First-principles data

compound & system & theory & remark & longitudinal force constant ΦL(Cu–O) for the 6 O atoms nearest to Cu [eV/Å²] \\
\hline
c-In2O3 & substitutional Cu on the In site (Cu_In), In(S6) site, q = +2 & PBEsol & sensitive to a small gap between the defect's levels & 4.1 \\